Calculated properties

When tetragonal TaCo$_{2}$B$_{2}$(116) in I4/mmm (spin-restricted) is calculated with r²SCAN, the surface energy is 3.29 J/m2. When cubic Mg$_{3}$CdS$_{4}$ in P-43m is calculated with HSEsol, of the electrons alone, at long wavelengths, the birefringence is 0.000 and the refractive index is 2.035. When rock-salt barium polonide is calculated with r²SCAN+rVV10, the density is 6.30 g/cm³, the energy above competing phases is -278 meV/atom and the cohesive energy is 4.20 eV/atom. As measured, it has a density of 6.3 g/cm³ (halite type). We ran Meep, on r²SCAN on trigonal Y$_{2}$AuGa$_{3}$ in P3m1 and found that its contrast of the mask's dense lines is 92.6 % and its mask's difference in best focus between two pitches is 12.6 nm. When Zr3O in P6322 is calculated with r²SCAN, the net magnetic moment is 0.00 μB/atom. When hexagonal ZrHSe in P-6m2 is calculated with r²SCAN+rVV10, the shear modulus is 55 GPa and the Young's modulus is 143 GPa. We ran r²SCAN+rVV10 on BaYAgTe3 in Cmcm and found that its formation energy is -1.49 eV/atom. We ran r²SCAN on perovskite CaRhO3 in Pnma and found that its net magnetic moment is 0.20 μB/atom. We ran the Boltzmann equation for a metal (r²SCAN, scaled by Ziman's formula, with PBEsol's spin-orbit correction) on MnP-type RhSb and found that its phonon-limited resistivity at 77 K by Ziman's formula is 6.07 μΩ cm. We ran r²SCAN+U+rVV10 on Ni3V2O8 in Cmce and found that its formation energy is -1.88 eV/atom. We ran Boltzmann equation in r²SCAN on tetragonal Mg$_{2}$CdZn$_{2}$Te$_{5}$ in I-4m2 and found that its share of the lattice thermal conductivity that is tunnelling between modes at 300 K by the Boltzmann equation in r2SCAN is 1.44 %, its ratio of the best direction's lattice thermal conductivity to the worst's at 300 K by the Boltzmann equation in r2SCAN is 1.74, its lattice thermal conductivity in its worst direction at 300 K by the Boltzmann equation in r2SCAN is 4.11 W/(m K), its mean width of the phonons, as a share of their frequency, at 300 K by the Boltzmann equation in r2SCAN is 1.19 % and its mean lattice thermal conductivity in r2SCAN at 300 K is 6.1 W/(m K). We ran r²SCAN on rhombohedral Zr$_{4}$PbC$_{3}$ in R-3m and found that its net magnetic moment is 0.00 μB/atom.